Computed values

compound & space group & case & method & result \\
\hline
Ti₂C & R3̄m & - & PBE & lattice constant a 3.084 Å; lattice constant c 14.47 Å; density 4.501 g/cm³; mean distance to the nearest neighbour 2.114 Å; shortest distance between two atoms 2.114 Å \\
Si₃H & - & nanosheet, outermost H replaced by Br & PBEsol & mean distance to the nearest neighbour 2.292 Å; height between the outermost atoms 11.50 Å; distance from a replaced site to the nearest atom of the rest of the film 2.234 Å \\